Computed values

[RPBE on r²SCAN+rVV10 geometries] short-circuited W(110)/HfO₂(001)/W(110) capacitor with a polar Pca2_1 film, t = 8 cation planes, W (bcc) strained to film, abrupt, single-domain, P relative to Fm-3m fluorite (remark: the same calculation in HSE06 missed its lab check): electron Schottky barrier height with polarization pointing away from the interface = 1.80 eV, E_C − E_F at the interface that the polarisation points towards = 2.06 eV, E_F − E_V at the interface that the polarisation points away from = 2.79 eV, Φ_p (P pointing toward the interface) = 2.53 eV
[rev-vdW-DF2] reaction NH3* + F* → NH2* + HF* on Rh(111) precovered with 6.0 N per nm², slab area 1.01 × 10⁻¹⁴ cm² per cell (remark: this method missed its lab check on clean surfaces' barriers; the layer rearranges into a lower form than its reference; the layer has a lower arrangement that the search missed): reverse barrier referenced to the products adsorbed separately = 0.42 eV
[HSE06 on r²SCAN geometries] low-density non-crystalline InGaZnO₄ (mass density 5.53 g/cm³), Zn atom (bonded to 4 O; 3.97 Å from the defect) at interstitial H (charge -1; as a hydroxyl; nearest metals Ga at 2.3 Å, Zn at 2.4 Å, Zn at 2.7 Å, Ga at 2.8 Å and In at 2.9 Å) (remark: such values missed their lab check; a learned potential made the glass; metals trap two of the electrons, and in HSE06 such forms are almost never as stable as charge +1): ⁶⁷Zn quadrupolar coupling constant C_Q = 18.5 MHz
[r²SCAN on HSE06 geometries] 4H-carborundum (space group P6₃mc), Cu-for-Si substitution (Cu_Si), 4H polytype, charge -2, spin 1/2, on the hexagonal site of Si, about Cs symmetry, nucleus: Si with 4 C at 1.81 to 1.91 Å, 3.06 Å from the atom with the most spin, mean of 2 alike (remark: the isotropic part lacks core polarization): isotropic ²⁹Si hyperfine parameter A_iso = -10.7 MHz, axial component b of the ²⁹Si hyperfine tensor (A∥ = a + 2b) = -0.81 MHz
[transition-state theory on rev-vdW-DF2//r²SCAN+rVV10] clean Ru(0001), reaction Hf(NEtMe)4 → Hf(NEtMe)3* + NEtMe* (Hf(NEtMe)4 = tetrakis(ethylmethylamido)hafnium) at a full inhibitor layer of butanal (bound by butanal → C4H7O* + ½ H2; 3.8 per nm²), 10 Pa gas pressure, 1.57 nm² cell (remark: not checked against measurements; from a constrained structure, not a true saddle; the inhibitors move aside, over an unknown barrier; with estimated vibrations): log10[k(250 °C)/s⁻¹] for the adsorbed precursor state reacting = -14.2
[r²SCAN] Si dangling bond (three Si back bonds) near the interface of HfO₂/SiO₂/Si(001), 0.6 Å into the Si from interface 4, the lower (001) face of Si against SiO2, total charge 0, reaction: Si-H + H2O → Si-OH + H2 (remark: one path at one site in one model; an end point may not be fully relaxed; the path dips below its start; the products have a lower arrangement; only H's modes are counted; not checked against measurements): ZPE correction to the forward barrier (H) = -0.142 eV, ZPE correction to the forward barrier (D) = -0.100 eV, change in reverse barrier height due to zero-point energy, H case = -0.002 eV, ZPE correction to the reverse activation energy (D) = -0.001 eV, zero-point vibrational energy (ZPVE) correction to the energy of reaction, with H = -0.140 eV, ZPE correction to the reaction energy (D) = -0.099 eV
[PBE0-D3(BJ)//ωB97X-D3(BJ)] gaseous CoF3, name: cobalt trifluoride (remark: not checked against measurements): vertical IP = 13.14 eV, vertical electron affinity EA_v = 3.19 eV, adiabatic electron affinity = 3.62 eV, vertical detachment energy of the anion = 4.24 eV
[PBEsol ΔSCF on r²SCAN+rVV10 geometries] clean Mo(110), Cl atom (in Cl3Hf; bonded to Hf) of the adsorbed product of the step HfCl4 → HfCl3* + Cl*, coverage 0.89 × 10¹⁴ cm⁻² (remark: not checked against measurements; the product may have lower forms; a charge-transfer final state, so the main line may lie higher): Cl 2p3/2 binding energy plus the adsorbate-free surface's work function minus the 2p3/2 binding energy of Cl bonded to Hf in gaseous HfCl₄ = -2.55 eV
[r²SCAN+rVV10] TiCl₄ adsorbed on the clean W(110) surface, 0.88 intact molecules per nm² (remark: at best metastable, as a reacted form is lower in r2SCAN+rVV10): E_def,surf = 0.31 eV, distortion energy of the adsorbate, E_dist,ads = 3.23 eV, E_int between the deformed adsorbate and surface = -7.32 eV, change in nonlocal dispersion energy on adsorption = -0.78 eV, ΔZPE_ads = 0.01 eV, largest harmonic wavenumber of the adsorbed species = 332 1/cm
[LAK + Landauer transport] O_i at the asymmetric Σ17 61.9° (1 5̄ 5)/(7̄ 1̄ 1) GB in fluorite CoSi₂, site at rank 3 of 77 in descending stability according to a machine-learned interatomic potential, solute atoms per area 0.99 nm⁻² (remark: the same calculation in r2SCAN missed its lab check on pure metals' clean boundaries; may depend on the cell's size; may not be converged): change in specific resistance relative to the clean grain boundary = -0.33 fΩ m², areal resistance = 2.76 fΩ m², 1 − T̄ for electrons incident from the (1 5̄ 5) grain (T̄ = mean transmission probability) = 68.8 %, 1 − T̄ for electrons incident from the (7̄ 1̄ 1) grain (T̄ = mean transmission probability) = 68.3 %, Landauer conductance divided by cross-sectional area = 0.2486 ×10¹⁵ S/m²
[B3LYP-D4/C-PCM] second transition state in the aqueous cleavage of the Si-N bond of Si(NH2)3-NHSi(NH2)3 (a cluster model of silicon nitride) by acid hydrolysis with H3O⁺, 3 further explicit waters, etchant at 1 mol/L, associative path; at this point: H transfer: silicon–nitrogen separation along the bond to the leaving group = 1.759 angstrom, imaginary-mode frequency ν_i (magnitude) = 752 1/cm
[PBE0-D3(BJ)] gaseous NbCl5(NCMe), NCMe: acetonitrile: total dipole moment = 7.51 D, energy of the highest-lying occupied molecular orbital = -8.15 eV, calculated E_gap (HOMO-LUMO) = 4.54 eV, zero-point vibrational energy (ZPVE) = 141.4 kJ mol⁻¹, S°_298 = 506 J/(mol K), calculated harmonic wavenumber of the strongest IR absorption band = 387 1/cm
[r²SCAN] zinc monoselenide (space group F4̄3m), (110) APB, offset in-plane from the ideal structure, biaxially tensile-strained by 2% parallel to the plane, fault separation d = 30 Å (remark: not checked against measurements): calculated bandgap narrowing = 0.892 eV, valence band maximum relative to that of the perfect crystal = 0.658 eV, conduction-band-edge shift with respect to the defect-free crystal, ΔE_CBM = -0.234 eV
[GGA-PBEsol] otherwise H-covered Si(110), band of the symmetric B-H stretch of BH2 bonded to Si (one mode per cell) at the reacting site after the step BH3(g) → BH2* + H* (at two bonded surface atoms (bare Si and bare Si)), 1.3 nm² cell (remark: the product may have lower forms): harmonic frequency = 2498 1/cm
[r²SCAN] amorphous In-Ga-Zn oxide (In:Ga:Zn = 1:1:2), O atom (bonded to 1 Ga and 2 Zn; 2.93 Å from the defect) at an O vacancy holding one H (charge -1; as H on metal; the missing O was bonded to 2 Ga and 1 Zn; nearest metals In at 1.8 Å, Zn at 2.1 Å, Ga at 2.7 Å, In at 3.0 Å and Ga at 3.1 Å) (remark: not checked against measurements; a learned potential made the glass; it may ionize in a larger cell; metals trap two of the electrons, and in HSE06 such forms are almost never as stable as charge +1; without the cell's charged background, about 0.2 eV higher per unit of positive charge; with the core hole its sign may differ): O 1s XPS binding energy shift (initial-state approximation) referenced to the mean of all O sites in the defect-free film = -0.34 eV, initial-state contribution to the O 1s binding energy shift, referenced to the same atom with no defect present = 0.17 eV
[r²SCAN+rVV10] polar orthorhombic (Pca21) ZrO2 with Nb on 6.25% of the cation sites and N on 3.12% of the anion sites, stress-free, one quasi-random Zr30Nb2O62N2 cell: effective number of nearest neighbors of N = 3.3, mean bond distance of N to its bonded neighbours = 2.089 angstrom